According to PBEsol, WMoSi4 (space group No. 3) ((001) biaxial strain, ε = -1.6%) has a total energy per atom referenced to zero strain of 11.72 meV/atom and a ⟨σ_∥⟩ (tension positive) of -8.937 GPa.

According to CHGNet 0.3.0 (machine-learned potential), MnCoW2O8 (space group No. 3) (-0.75% strain applied along the [001] axis) has a total energy per atom referenced to zero strain of 0.246 meV/atom and a uniaxial stress (tension positive) of -0.864 GPa.

According to PET-OMat-S+D3(BJ) (machine-learned potential), Mo4Se7Te (space group No. 8) (-1% strain applied along the [001] axis) has a total energy per atom referenced to zero strain of 0.897 meV/atom and a uniaxial stress (tension positive) of -1.475 GPa.

According to vdW-DF-cx, TaW2SnSe3S5 (space group P3m1) (+0.8% biaxial strain in the (0001) plane) (remark: doubtful: it includes the strain energy of another functional's geometry) has a total energy per atom referenced to zero strain of 0.528 meV/atom.